First-principles data

formula & space group & functional & minimum optical phonon frequency ω_min at the Γ point (imaginary modes negative) [cm-1] \\
\hline
CoNiFe₆ & No. 65 & PET-OMat-S (machine-learned potential) & 36.06 \\
Sc5YGaN7 & R3m & PET-OMat-S (machine-learned potential) & 65.67 \\
TaMo₂Ni & No. 166 & GGA-PBEsol & -34.48 \\
MgLaNi₂As₂ & No. 164 & PET-OMat-S (machine-learned potential) & 102.4 \\
FeCu2Ga & P4/mmm & DFT-LDA & 164.6 \\
Zn2PbTe4 & I-42m & PET-OMAD-S (machine-learned potential) & 54.13 \\
Sc₄RuAu₂Ga & No. 166 & MACE-MPA-0 (machine-learned potential) & 48.62 \\
Ni₂CuSn & No. 59 & PET-OMat-S (machine-learned potential) & 73.89 \\